We ran r2SCAN on the (10-10) surface plane of Sn<sub>6</sub>InCu<sub>3</sub>Au<sub>2</sub> (P-3m1) (film 7.4 angstroms in thickness) (remark: doubtful) and found that its DOS near E<sub>F</sub> (about ±0.2 eV) is 0.348 states/eV per atom. When P substituting for S (next to 3 Bi) in ScBiS3 (P21/m) (1 in 24) is calculated with HSE06, the substitution energy E<sub>sub</sub> is 2.09 eV.